formula; space group; system; theory; remark; result
Si (silicon); Fd-3m; interstitial Au at the perfect screw dislocation, Burgers vector 1/2⟨110⟩, line along ⟨110⟩, core structure: glide set, reconstructed with a double period, one defect per 15.4 Å of line; dielectric-dependent r2SCAN hybrid on r2SCAN geometries; the same calculation in r2SCAN missed its lab check; defect–dislocation binding energy for q = +1, positive for attraction 2.13 eV
SiC (silicon carbide); F-43m; F on C's site at the C core of the Lomer edge dislocation, Burgers vector 1/2⟨110⟩, line along ⟨110⟩, glide plane (001), core structure: 5/7 ring, one defect per 12.3 Å of line; HSE06 on r2SCAN geometries; "the same calculation in r2SCAN missed its lab check in Si; may be much too strong, as the cell's other dislocations add to the shear; the crystal between the cell's cores is strongly sheared"; "defect–dislocation interaction energy at EF = Eg/2 above the VBM, attraction counted as positive, charge +1 at the core and +2 in bulk 2.26 eV; defect–dislocation binding energy for q = +3, positive for attraction 1.09 eV; defect–dislocation binding energy for q = +1, positive for attraction 2.38 eV"
InP (indium phosphide); F-43m; interstitial O at the P core of the 30° Shockley partial, Burgers vector 1/6⟨112⟩, line along ⟨110⟩, glide plane (111), core structure: glide set, with its core atoms paired along the line, one defect per 16.7 Å of line; HSE06 on r2SCAN geometries; the same calculation in r2SCAN missed its lab check in Si; "dislocation binding energy for a Fermi level 0.55 eV above the valence band maximum, positive if attractive 0.87 eV; dislocation binding energy for a Fermi level 1.29 eV above the valence band maximum, positive if attractive 1.25 eV"